First-principles data

the reaction MoO2F* → MoO2* + F* on Mo(110) precovered with 7.1 C per nm² (1.12 nm² cell) was studied in rev-vdW-DF2 (remark: the layer has a lower arrangement that the search missed; the barrier may be too high, as the path starts above the reactants' lowest state; the surface itself rearranges; the search may have missed a lower arrangement of the layer; may include a further rebuilding of the surface; DFT didn't follow the whole path), where its Mo-F separation at the saddle point for the dissociating bond equals 1.95 Å, its TS imaginary mode frequency with a frozen slab (absolute value) equals 81 cm^-1, its Q_ads^TS (Bader, net) equals -1.23 e and its ZPE correction to the forward barrier equals -0.01 eV.